DFT results

SG4 predicts that the (10-10) face of HfNiGa (P-62m, #189) (5.9-Å-thick slab) has a work function φ of 3.94 eV.
HSEsol predicts that the (001) surface of HfTaSi (I4/mmm) (21.7 Å film) has a work function φ of 3.26 eV.
GGA-PBEsol gives the (100) face of LaIr2SnSb (P4/nmm, #129) (6.6-Å-thick slab) a work function φ of 3.99 eV.
HSE predicts that the (010) surface of TiNb3Ga2 (Cmmm) (13.0 Å film) has a work function φ of 4.34 eV.